[PBE0] Sn₄Ge₃Si₅ (Cm), neutral Ge monovacancy (V_Ge) (next to 3 Si and 1 Sn), calculated in a cell of 36 atoms: highest spin magnetic moment among all atomic sites = 0.002 Bohr magnetons